Simulation summary

Q: What does PET-MAD-S 1.6 (machine-learned potential) give for a 2D sheet of ordered Hf0.5Zr0.5SnSe4?
A: The ΔE_mix vs. isostructural 2D HfSnSe4 and 2D ZrSnSe4 is -0.665 meV/atom.

Q: What does SevenNet-0 (machine-learned potential) give for a 2D sheet of HfSe12Sn3Zr2?
A: The ΔE_mix vs. isostructural 2D HfSnSe4 and 2D ZrSnSe4 is 0.130 meV/atom.